Calculations on Sc3ZnN (space group P63/m) with revTPSS yield a density of states within about 0.2 eV of the Fermi energy of 0.474 states/eV per atom. With optPBE-vdW, we obtain for the barium platinum zinc germanide BaPtZnGe$_{2}$ (space group I$\bar{4}$m2, no. 119) a density of states within about 0.2 eV of the Fermi energy of 0.431 states/eV per atom. Calculations on Ag$_{3}$Al$_{5}$ intermetallic (space group Fmm2, no. 42) with DFT-PBEsol (remark: doubtful) yield a density of states within about 0.2 eV of the Fermi energy of 0.353 states/eV per atom. Experiment gives CrTe (P63/mmc) an ordered moment of 2.45 μB (NiAs type, for Cr). With DFT-PBEsol, we obtain for NiAs-type CrTe (space group P6$_{3}$/mmc, no. 194) a density of states within about 0.2 eV of the Fermi energy of 0.724 states/eV per atom, an avg. Fermi velocity v$_{F}$ of 3.745 10⁵ m/s, a spin polarisation of the electronic states near the Fermi level of 43.08 % and a maximum local spin moment of 3.316 Bohr magnetons. Calculations on A15 V3Ir (space group Pm-3n) (+0.75% shear strain between [001] and [110]) with MS0 yield a density of states within about 0.2 eV of the Fermi energy of 0.440 states/eV per atom, a strain energy E$_{s}$ of 0.214 meV per atom and a shearing stress (τ) of 0.711 GPa. Calculations on the zirconium nitride Zr$_{3}$N$_{2}$ (space group R$\bar{3}$m, no. 166) (-1.2% axial strain in the [1$\bar{1}$00] direction) with r2SCAN+SOC yield a density of states within about 0.2 eV of the Fermi energy of 0.407 states/eV per atom. Calculations on BaRhInSn intermetallic (space group R3m, no. 160) with SCAN yield a density of states within about 0.2 eV of the Fermi energy of 0.629 states/eV per atom and an avg. Fermi velocity v$_{F}$ of 4.650 10⁵ m/s. With HSE06+D3(BJ), we obtain for HfSn2Te6 (space group R-3) (at 2 GPa) a density of states within about 0.2 eV of the Fermi energy of 0.456 states/eV per atom. With vdW-DF3-opt2, we obtain for Ir$_{2}$Hg$_{5}$ intermetallic (space group C2/m, no. 12) a density of states within about 0.2 eV of the Fermi energy of 0.629 states/eV per atom. Calculations on LaPtAl$_{3}$ intermetallic (space group I4mm, no. 107) (constrained to the SrPtAl$_{3}$ lattice) with sX-LDA yield a density of states within about 0.2 eV of the Fermi energy of 0.412 states/eV per atom. With SCAN+rVV10, we obtain for C16 Zr$_{2}$Ni (space group I4/mcm, no. 140) a density of states within about 0.2 eV of the Fermi energy of 0.929 states/eV per atom. Calculations on Pd3Zn (space group Pm-3m) (-1.5% biaxial strain in the (001) plane) with r2SCAN-L yield a density of states within about 0.2 eV of the Fermi energy of 1.051 states/eV per atom, an avg. Fermi velocity v$_{F}$ of 3.458 10⁵ m/s, a strain energy E$_{s}$ of 1.503 meV per atom and an average in-plane stress (σ$_{xx}$ + σ$_{yy}$)/2 (tensile > 0) of -1.488 GPa.